Computed values

Compound & Symmetry & Functional & Remark & Enthalpy of mixing ΔH_mix from the P4/mmm end members CoNiSi4 and CoPtSi4 [meV per atom] \\
\hline
tetragonal Co2NiPtSi8 & I4/mmm & DFT (PBE) & doubtful: it includes the strain energy of another functional's geometry & 9.497 \\